Simulation summary

La2CuO2 in I4/mmm, #139 (on the lattice of La2ZnO2) was studied in DFT-HSE06, where its D(E) averaged from about 0.2 eV below to about 0.2 eV above EF equals 0.277 states/eV per atom. Within AFQMC, copper aluminum disulfide (CuAlS2) in R-3m, #166 is found to have an atomisation energy per atom of 4.222 eV/atom. Within MACE-MPA-0 (machine-learned potential), V2MoIr in P4/mmm is found to have an E_form of -0.3 eV/atom. Within DFT (LDA), NbRh2Cu in P4/mmm, #123 (on the lattice of ZrRh2Cu) is found to have a D(E) averaged from about 0.2 eV below to about 0.2 eV above EF of 0.278 states/eV per atom and a mean carrier speed at the Fermi energy of 4.733 10⁵ m/s. Within DFT-PBEsol, TaWV2C4 in P2/m is found to have a volume of 10 Å^3/atom. CuYSn in P6_3mc, #186 was studied in PET-OMAD-S (machine-learned potential), where its min. optical phonon freq. at Γ (imag. as negative) equals 102.0 1/cm. molybdenum diarsenide (MoAs2) in C2/m, #12 (+4.5% uniaxial strain along [001]) was studied in DFT-r2SCAN, where its D(E) averaged from about 0.2 eV below to about 0.2 eV above EF equals 0.254 states/eV per atom, its strain energy per atom equals 22.48 meV per atom and its uniaxial stress σ (positive in tension) equals 9.639 GPa. Within DFT-PBEsol, CaGaAsO in P6_3mc, #186 (on the lattice of CaAlAsO) is found to have a min. optical phonon freq. at Γ (imag. as negative) of 59.31 1/cm.